formula & symmetry & system & method & remark & result \\
\hline
Cr$_{3}$C$_{2}$ & R-3c, No. 167 & (0001) facet, 9.1 Å slab & r2SCAN & - & density of states within about 0.2 eV of the Fermi level 0.687 states/eV per atom \\
ordered ScSi$_{1.5}$Ge$_{1.5}$ & C2/m, No. 12 & - & HSE06 & - & calculated band gap 0.00 eV \\
Co$_{2}$AsTe$_{2}$ & P6$_{3}$/mmc, No. 194 & 2D sheet, 4-layer-thick film & r2SCAN+D3(BJ) & - & work function 4.77 eV \\
RbKSrCr$_{2}$O$_{8}$ & R3m, No. 160 & - & r2SCAN & - & calculated band gap 3.18 eV \\
NbCoGe & Pnma, No. 62 & (001) facet, 7.1 Å slab & SevenNet-l3i5 (machine-learned potential) & - & surface energy 2.07 J/m2 \\
BaAgZn$_{2}$ & R3m, No. 160 & - & r2SCAN & - & formation energy -0.21 eV/atom \\
Ti3C2Si & P63/mmc & Ga substituting for Si, 1 in 8 & PBEsol & - & substitution energy 0.17 eV \\
Sr2PtH6 & Cmce & neutral H interstitial, 36-atom cell, from the pure elements & LDA & doubtful: it includes the strain energy of another functional's geometry & formation energy 0.60 eV \\
Al$_{3}$AsSb$_{2}$ & Pm, No. 6 & substitutional Si impurity at the Al site (SiAl) (site 4 of 6), 1 out of 12 & vdW-DF3-opt1 & doubtful: it includes the strain energy of another functional's geometry & substitution energy 1.55 eV \\
FeCo5 & P-62m & Mn substituting for Fe, 1 in 6 & PBEsol & doubtful & density of states within about 0.4 eV of the Fermi level 1.218 states/eV per atom; spin polarisation near the Fermi level -25.95 %; net spin moment of the cell 53.94 μB; largest spin moment on one atom 2.461 μB \\
AlP & P4$_{2}$/mnm, No. 136 & substitutional Se impurity at the P site (SeP), 1 out of 32 & r2SCAN & doubtful & substitution energy 0.79 eV \\
Cs$_{2}$AgNbS$_{4}$ & P-1, No. 2 & - & HSE06 & - & calculated widest gap near the Fermi level 3.223 eV; calculated gap between filled and empty levels 3.223 eV \\
MnGe & P6/mmm, No. 191 & (10-10) facet, 15.9 Å slab & optB86b-vdW & - & work function 4.53 eV \\
SnGe$_{2}$SiO$_{8}$ & P2/m, No. 10 & neutral Ge vacancy (VGe), 48 atoms per supercell & mTASK & - & net spin moment of the cell 4 μB; largest spin moment on one atom 0.771 μB \\
NaLi$_{2}$Sb & Fm-3m, No. 225 & neutral Na-on-Li antisite (NaLi), 32-atom simulation cell, with respect to the elemental phases & MACE-MPA-0 (machine-learned potential) & - & formation energy 0.54 eV \\
Ti$_{6}$GaC & R-3, No. 148 & (11-20) facet, 3.9 Å slab & HISS & - & work function 3.41 eV \\